We ran TASK on interstitial O near the interface of SiO2 on Si(001) (model 2) (5.7 Å into the amorphous SiO2 from interface 2, bonded to 1 O + 1 Si at charge 0, bonded to 2 Si at charge -2) (remark: one site in one model; a metastable level in HSE06; the same calculation in HSE06 missed its lab check) and found that its transition level above valence band of Si (0/-1) is 0.11 eV and its transition level above valence band of Si (-1/-2) is 0.03 eV.

We ran HISS on near-interface V_O in a HfO2/SiO2/Si(110) heterostructure (site bound to 2 Si in amorphous SiO2, 0.2 Å from interface 1, where SiO2 meets the upper (110) face of silicon) (remark: one site in one model; a metastable level in HSE06; not converged with the cell's size; the same calculation in HSE06 missed its lab check) and found that its transition level above valence band of Si (+2/+1) is 0.25 eV.

We ran DFT-HSE06 on near-interface In_Si in the HfO2/Si(001) system (d = 3.0 Å into Si, interface 1: upper Si(001)/HfO2) (remark: one site in one model; this method missed its lab check) and found that its transition level above valence band of Si (+1/0) is 0.03 eV and its transition level above valence band of Si (0/-1) is 0.33 eV.